{"compound": "trigonal Cd6S2Se3Te", "space_group": "P3m1", "method": "r2SCAN", "E_form [eV/atom]": -0.71}
{"compound": "Ga4Te2SeS", "system": "two-dimensional structure", "method": "HSE06@PBE", "calculated energy band gap [eV]": 2.31}
{"compound": "trigonal ordered WSe1.25Te0.75", "space_group": "P3m1", "system": "-1.5% biaxial strain parallel to (0001)", "method": "PBE+D3(BJ)", "out-of-plane strain normal to (0001) [%]": 0.621}
{"compound": "trigonal ZrVS2Te2", "space_group": "P3m1", "method": "PBE+D3(BJ)", "mass per unit volume [g/cm3]": 5.747, "mean NN distance [Å]": 2.563, "cell length a [Å]": 3.501, "c-axis lattice parameter [Å]": 12.56, "mean bond length between the Zr site and its 6 nearest neighbours [Å]": 2.718}